DFT results

Q: What does PBEsol give for Al2Ga4N2P3As in No. 1?
A: The energy relative to the composition-weighted average of Ga6N2P3As and Al6N2P3As in their Cm forms is 25.83 meV atom⁻¹.